Si dangling bond with three C neighbors and an added H atom near the 4H-SiC(11-20)/SiO2 interface, 0.8 Å from interface 2, 4H-SiC side
functional: HISS
remark: one site in one model; shallow levels aren't counted; a lower structure may be missing
equilibrium defect charge for any Fermi-level position in the band gap of 4H-SiC: 0.00 e